| crystal | system | theory | remark | transition level below conduction band (+2/0, between each charge's most stable site) [eV] |
|---|---|---|---|---|
| oxygen vacancy in amorphous InGaZnO4 | simulation cell of 168 atoms, sample ID 1 | HSE06 (relaxed in HSE06) | a learned potential made the glass; not checked against measurements; the RPA puts such levels lower in energy | -0.10 |